Computed values

Task: estimate the DFT-PBEsol result for Li4SrSb2 [No. 166] (remark: without LO-TO splitting).
Answer: highest-frequency Γ mode without LO–TO splitting 391 1/cm

Q: What does DFT-r2SCAN give for Cd3Zn2Se2Te3 [No. 160] (-1.5% biaxial strain in the (0001) plane) (remark: without LO-TO splitting)?
A: The highest-frequency Γ mode without LO–TO splitting is 220 1/cm.

Task: estimate the DFT-r2SCAN result for Au3AsTe4 [No. 121] (on the lattice of Cu3AsTe4) (remark: without LO-TO splitting).
Answer: highest-frequency Γ mode without LO–TO splitting 226 1/cm

Task: estimate the DFT-PBEsol result for AuScS2 [No. 166] (remark: without LO-TO splitting).
Answer: highest-frequency Γ mode without LO–TO splitting 418 1/cm